Calculated properties

Ni (No. 225), O adatom on the (111) surface, non-reconstructed A-stepped (557) surface (close-packed ledges, square microfacets, terraces 12.0 Å across), 7.3 Å of ledge per O, central terrace site with CN = 1 to terrace Ni / DFT (PBEsol) / atomic magnetic moment of oxygen 0.5 μ_B
Co (No. 225), pair of O atoms occupying interstitial sites, two O atoms 2.46 Å apart in a 108-site supercell, each surrounded by 6 Co atoms, 2 host neighbors in common, magnetic moments aligned parallel / DFT (r2SCAN) / atomic magnetic moment of oxygen 0.20 μ_B